At the LAK on r2SCAN geometries level, Ta_Ti-doped cubic SrTiO3 (Pm-3m) at 3.7% Ti-site occupancy (6.2×10^20 cm^-3) (periodic neutral impurities, r2SCAN lattice of the undoped host, spin-orbit coupling neglected) (remark: the same calculation in HSE06 missed its lab check; forms that distort the whole host were lower) shows a theoretical Eg(charged) − Eg(neutral) for the undoped host with as many extra electrons in jellium of 0.053 eV, a m*_opt (undoped host + jellium, same electron concentration) of 0.750 mₑ and an unscreened free-carrier plasma energy of the undoped crystal with as many electrons and a uniform neutralising background of 1.07 eV. At the PBEsol on r2SCAN geometries level, Ni migration by the vacancy mechanism in NbSi2 (space group P6222) (on Si's site, paired with a vacancy of Si) (remark: the same calculation in r2SCAN missed its lab check) shows a Q at fixed vacancy concentration of 0.85 eV. At the optB88-vdW//rev-vdW-DF2 level, SiH2I2* → SiHI2* + H* on NiSi(111), Ni/Si termination, 1.9 OCH(CH3)CH2NMe2 per nm² precoverage (1.54 nm² cell, dmap: 1-dimethylamino-2-propoxide) (remark: the same calculation in rev-vdW-DF2 missed its lab check on clean surfaces' barriers; the layer has a lower arrangement that the search missed) shows an energy barrier for the surface reaction from the adsorbed initial state of 0.11 eV and an apparent activation energy relative to the gas-phase reactant of -0.92 eV. At the rev-vdW-DF2 on r2SCAN+rVV10 geometries level, the reaction Ge-Se + HF → Ge-F + H-Se of one molecule with one Ge-Se bond in glassy GeSe2 (single typical site: bond length 2.41 Å, Ge under attack with 4 Se neighbors, departing Se with 2 Ge neighbors and a bond angle of 103°) (remark: the same calculation in r2SCAN+rVV10 missed its lab check on reaction energies; a learned potential made the glass; includes a lasting rearrangement of the glass) shows an energy change on reaction, starting from the free gas and the gas-free glass (negative when favoured) of 0.39 eV.